Computed values

Compound, Space group, System, Theory, Remark, Result
Ta4N3, I4/mmm, "dissolved Ni, an ordered alloy, rich limits set by the pure elements or spontaneous vacancies, ignoring other compounds", RPBE on r2SCAN geometries, not checked against measurements; this route is in doubt, "Q_int (equilibrium, Ta-rich, from the most stable site) 5.39 eV; Q_int (equilibrium, N-rich, from the most stable site) 5.48 eV"
"Mo(110), with half a layer of O in threefold hollows (2×1)", -, "surface Mo atom (bonded to O and 10 Mo, and to O of the adsorbate; 1.0 Å below the adsorbate-free surface's top heavy atom) beside intact adsorbed AlMe2(OiPr), coverage 0.89 per nm²", r2SCAN ΔSCF on r2SCAN+rVV10 geometries, "its lab check passed, but had no case like this; at best metastable, as a reacted form is lower", Mo 3d5/2 core-level binding energy relative to EF (calibrated against one experimental peak) 228.23 eV; molybdenum 3d5/2 core-electron binding energy shift (ΔCEBE) from the same level in the substrate 0.34 eV; Mo 3d5/2 initial-state shift vs. the substrate line 0.47 eV; Mo 3d5/2 core-level shift from the substrate line (final-state part only) -0.13 eV
monoclinic P21/c HfO2 co-doped with Ba (6.25%) and Mo (6.25%) on the cation sublattice, -, "stress-free, one quasi-random Hf28Ba2Mo2O64 cell", hybrid DFT (HSE06), not checked against measurements, calculated VBM–CBM gap (counting any defect levels) 3.46 eV
F at the coincidence boundary between Rh (111) and hexagonal wurtzite AlN (000-1) terminated by N, -, "substituting on the most open Rh site, one solute atom per 0.75 nm², matched at 4:3 surface cells, rotated by 30°, AlN strained by -0.1% and -0.1%", DFT (r2SCAN), "not checked against measurements; an idealized interface, with no sites tried inside the AlN", impurity segregation energy with respect to the substitutional position in bulk Rh (negative = attractive) -1.73 eV